Computed values

formula & case & functional & mean distance from C to 3 Ge neighbours (for the defect's C, 64-site cell, one k-point) [Å] & net spin moment [μB] \\
\hline
germanium & complex of C at a substitutional site and Sn at a substitutional site, C_3v configuration in the 0 charge state, lattice constants fixed at measured values & r2SCAN meta-GGA & 2.083 & 0 \\